Calculated properties

Q: What does DFT (r2SCAN) give for hexagonal La3Mg3Pt2Cu (No. 189)?
A: The volume is 23.6 Å³/atom.

Task: estimate the DFT (r2SCAN) result for tetragonal Ni5PdPt4 (No. 123).
Answer: volume 13.1 Å³/atom